First-principles data

Compound  Space group  Theory  Magnetization M [μB/atom]
TaWFe$_4$  F$\bar{4}$3m  r2SCAN  1.60
VCrGaC  P$\bar{6}$m2  r2SCAN  0.00
BaAgF4  C2/c  r2SCAN  0.17
Ti5NbC4  C2/m  r2SCAN  0.06
LaHfSn  P4/nmm  r2SCAN  0.23
MnAuAsO  P4/nmm  r2SCAN  0.00
Hg$_3$VSe$_2$F$_6$  C2/m  r²SCAN+U+rVV10  0.08
Y$_2$FeIn$_3$  P6$_3$/mmc  r2SCAN  0.00
La$_2$Y$_3$Pt$_2$  C2/m  r2SCAN  0.17
SrAg$_2$PuCl$_8$  P$\bar{1}$  r²SCAN+rVV10  0.00
VNiIrGa  I$\bar{4}$m2  r2SCAN  0.25
Mn$_3$Fe$_3$Si$_2$  R3m  r2SCAN  0.00
HfNi2Rh  P4/mmm  r2SCAN  0.17
PtAsO$_4$  I4$_1$md  r2SCAN  0.00
Li$_2$TiV$_3$O$_8$  R$\bar{3}$m  r²SCAN+U  0.36
Cs$_2$RbRuO$_4$  C2  r2SCAN  0.00
Ce$_2$PtGa  Amm2  r2SCAN  0.00
YCoSb$_2$  P4/nmm  r2SCAN  0.00
Hf$_3$Zr$_3$MnBi$_2$  P$\bar{6}$2m  r2SCAN  0.00
Ba6IrPd2  Pnnm  r2SCAN  0.05
K2Pd3NpS6  Fmmm  r2SCAN  0.00
MgNi$_2$(PO$_4$)$_2$  C2/c  r²SCAN+U  0.00
Ce$_2$PuI$_6$  C2/m  r²SCAN+rVV10  1.11
V$_3$Fe$_5$  Cmmm  r2SCAN  0.88